Simulation summary

crystal  system  theory  remark  result
Mn_2 on F-terminated TiN(111), F filling every site of the next N layer  lowest heaped or upright form  r2SCAN+rVV10  its magnetic state differs between methods; an idealized termination  shortest intracluster Mn–Mn distance 2.85 Å; minimum distance to surface F atoms 2.28 Å; cluster net charge from Bader analysis 0.81 e; net spin magnetisation of the cluster by Hirshfeld partitioning 10.6 Bohr magnetons; E_adh (vs. isolated cluster at its as-adsorbed geometry, positive if bound) 0.73 eV
Mn_2 cluster on H-terminated 4H-SiC(0001) (one H per top-layer Si atom)  lowest form found, including any reaction with the surface  r2SCAN+rVV10  it reacts with the surface, and a lower structure may well be missing  shortest intracluster Mn–Mn distance 2.57 Å; minimum distance to surface H atoms 1.71 Å; cluster net charge from Bader analysis 1.20 e; net spin magnetisation of the cluster by Hirshfeld partitioning 6.2 Bohr magnetons; E_adh (vs. isolated cluster at its as-adsorbed geometry, positive if bound) 1.62 eV
Mn5 cluster adsorbed on clean NiAl(110)  lowest flat-lying form  r2SCAN+rVV10  -  shortest intracluster Mn–Mn distance 2.58 Å; minimum distance to surface Ni atoms 2.41 Å; cluster net charge from Bader analysis 1.21 e; net spin magnetisation of the cluster by Hirshfeld partitioning 13.7 Bohr magnetons; E_adh (vs. isolated cluster at its as-adsorbed geometry, positive if bound) 11.19 eV
Mn_3 on ML 1T-PtSe2  lowest flat-lying form  r2SCAN+rVV10  a lower structure may have been missed; the flat form may be barely stable, or a saddle; the flat form isn't level  shortest intracluster Mn–Mn distance 2.62 Å; minimum distance to surface Se atoms 2.50 Å; cluster net charge from Bader analysis 1.58 e; net spin magnetisation of the cluster by Hirshfeld partitioning 5.0 Bohr magnetons; E_adh (vs. isolated cluster at its as-adsorbed geometry, positive if bound) 3.31 eV
a 4-atom Mn cluster on Si(111), with one CH3 on each top Si atom  lowest heaped or upright form  r2SCAN+rVV10  -  shortest intracluster Mn–Mn distance 2.73 Å; minimum distance to surface H atoms 3.08 Å; cluster net charge from Bader analysis 0.09 e; net spin magnetisation of the cluster by Hirshfeld partitioning 19.7 Bohr magnetons; E_adh (vs. isolated cluster at its as-adsorbed geometry, positive if bound) 0.38 eV
cluster of 3 Mn atoms on Mo(110)  lowest flat-lying form  r2SCAN+rVV10  its magnetic state differs between methods  shortest intracluster Mn–Mn distance 2.82 Å; minimum distance to surface Mo atoms 2.58 Å; cluster net charge from Bader analysis 0.52 e; net spin magnetisation of the cluster by Hirshfeld partitioning 12.9 Bohr magnetons; E_adh (vs. isolated cluster at its as-adsorbed geometry, positive if bound) 8.61 eV